Calculated properties

With HSE, we obtain for a vanadium dopant on an Al site in α-Al2O3 (charge +1, spin 1/2, about C1 symmetry, nucleus: O with 1 V at 1.80 Å and 3 Al at 1.91 to 2.07 Å, 1.8 Å from the atom with the most spin) a principal ¹⁷O hyperfine value (smallest in size) of 4.02 MHz, a principal ¹⁷O hyperfine value (middle in size) of 4.70 MHz, a principal ¹⁷O hyperfine value (largest in size) of 7.44 MHz and a core-polarization part of the isotropic ¹⁷O hyperfine coupling of -4.64 MHz.

With HSE, we obtain for a Co dopant on a Ti site in rutile TiO2 (charge +2, spin 3/2, about Cs symmetry, nucleus: O with 3 Ti at 1.93 to 2.01 Å, 2.78 Å from the atom with the most spin) (remark: a lower, rearranged state exists) a principal ¹⁷O hyperfine value (smallest in size) of -0.64 MHz, a principal ¹⁷O hyperfine value (middle in size) of -3.51 MHz, a principal ¹⁷O hyperfine value (largest in size) of -5.27 MHz and a core-polarization part of the isotropic ¹⁷O hyperfine coupling of 1.97 MHz.

With HSE, we obtain for Lu on Hf's site next to Ti on Hf's site in monoclinic HfO2 (P21/c) (charge +1, spin 1, about C1 symmetry, nucleus: O with 1 Ti at 1.82 Å, 1 Hf at 2.20 Å and 1 Lu at 2.26 Å, 2.59 Å from the atom with the most spin) a principal ¹⁷O hyperfine value (smallest in size) of -0.25 MHz, a principal ¹⁷O hyperfine value (middle in size) of 0.62 MHz, a principal ¹⁷O hyperfine value (largest in size) of -20.9 MHz and a core-polarization part of the isotropic ¹⁷O hyperfine coupling of 6.24 MHz.

Calculations on Ga on Zr's site in monoclinic ZrO2 (P21/c) (charge +1, spin 1, about C1 symmetry, nucleus: O with 1 Ga at 1.89 Å and 2 Zr at 2.14 to 2.15 Å, 2.62 Å from the atom with the most spin) with HSE (remark: a lower, rearranged state exists) yield a principal ¹⁷O hyperfine value (smallest in size) of 0.15 MHz, a principal ¹⁷O hyperfine value (middle in size) of -8.44 MHz, a principal ¹⁷O hyperfine value (largest in size) of -11.9 MHz and a core-polarization part of the isotropic ¹⁷O hyperfine coupling of 5.44 MHz.